DFT results

crystal; symmetry; functional; result
tetragonal Rh₂SrGeP; I4mm; r²SCAN; "strontium 4d density of states at the Fermi energy per eV per strontium atom 0.39; rhodium 4d density of states at the Fermi energy per eV per rhodium atom 0.35; germanium 4s density of states at the Fermi energy per eV per germanium atom 0.032; germanium 4p density of states at the Fermi energy per eV per germanium atom 0.33; phosphorus 3p density of states at the Fermi energy per eV per phosphorus atom 0.26"
monoclinic PuCsCl₁₄; C2; r²SCAN+rVV10; "plutonium 6d density of states at the Fermi energy per eV per plutonium atom 0.005; plutonium 5f density of states at the Fermi energy per eV per plutonium atom 0.10; chlorine 3p density of states at the Fermi energy per eV per chlorine atom 0.23"
monoclinic Re₂Ce₂Si₂C; C2/m; r²SCAN; "cerium 5d density of states at the Fermi energy per eV per cerium atom 0.43; cerium 4f density of states at the Fermi energy per eV per cerium atom 1.32; rhenium 5d density of states at the Fermi energy per eV per rhenium atom 0.56; silicon 3p density of states at the Fermi energy per eV per silicon atom 0.12; carbon 2p density of states at the Fermi energy per eV per carbon atom 0.060"
Mg3In2Ga; Cmmm; r²SCAN; "indium 5s density of states at the Fermi energy per eV per indium atom 0.10; indium 5p density of states at the Fermi energy per eV per indium atom 0.44; gallium 4s density of states at the Fermi energy per eV per gallium atom 0.094; gallium 4p density of states at the Fermi energy per eV per gallium atom 0.48"
tetragonal PdTi₁₀Sb₅; I422; r²SCAN; "titanium 3d density of states at the Fermi energy per eV per titanium atom 0.84; palladium 4d density of states at the Fermi energy per eV per palladium atom 0.23; antimony 5s density of states at the Fermi energy per eV per antimony atom 0.008; antimony 5p density of states at the Fermi energy per eV per antimony atom 0.057"
tetragonal Au₄V; I4/m; r²SCAN; "vanadium 3d density of states at the Fermi energy per eV per vanadium atom 1.14; gold 5d density of states at the Fermi energy per eV per gold atom 0.080"
ZrTc2; P63/mmc; r²SCAN; "zirconium 4d density of states at the Fermi energy per eV per zirconium atom 0.65; technetium 4d density of states at the Fermi energy per eV per technetium atom 0.92"
tetragonal IrNiCo₁₄; P4/mmm; r²SCAN; "cobalt 3d density of states at the Fermi energy per eV per cobalt atom 0.64; nickel 3d density of states at the Fermi energy per eV per nickel atom 0.86; iridium 5d density of states at the Fermi energy per eV per iridium atom 0.55"
monoclinic Al₉Rh₃Mg₂; C2/c; r²SCAN; "rhodium 4d density of states at the Fermi energy per eV per rhodium atom 0.29; aluminum 3p density of states at the Fermi energy per eV per aluminum atom 0.30"
trigonal Ti₁₀BSb₆; P3̄1m; r²SCAN; "titanium 3d density of states at the Fermi energy per eV per titanium atom 1.03; boron 2p density of states at the Fermi energy per eV per boron atom 0.047; antimony 5s density of states at the Fermi energy per eV per antimony atom 0.004; antimony 5p density of states at the Fermi energy per eV per antimony atom 0.055"
Hf3Cr2Ga6; Pmmn; r²SCAN; "hafnium 5d density of states at the Fermi energy per eV per hafnium atom 0.76; chromium 3d density of states at the Fermi energy per eV per chromium atom 0.74; gallium 4s density of states at the Fermi energy per eV per gallium atom 0.028; gallium 4p density of states at the Fermi energy per eV per gallium atom 0.20"
Y4AgZn3; R-3m; r²SCAN; "yttrium 4d density of states at the Fermi energy per eV per yttrium atom 1.09; silver 4d density of states at the Fermi energy per eV per silver atom 0.067; zinc 3d density of states at the Fermi energy per eV per zinc atom 0.017"